Simulation summary

NbSbO5 [Imma, #74] / HSE06 hybrid DFT / formation energy: -2.00 eV/atom
Mn2Fe3Ni3 [P4/mmm] / G0W0 from PBEsol / lifetime of electrons at 2 eV by G0W0 from PBEsol: 3.1 fs / inelastic mean free path of electrons at 2 eV by G0W0 from PBEsol: 0.9 nm / inelastic mean free path of electrons at 5 eV by G0W0 from PBEsol: 1.0 nm / lifetime of holes at 2 eV by G0W0 from PBEsol: 3.0 fs / inelastic mean free path of holes at 2 eV by G0W0 from PBEsol: 0.4 nm / ratio of majority to minority electrons' paths at 2 eV by G0W0 from PBEsol: 29.7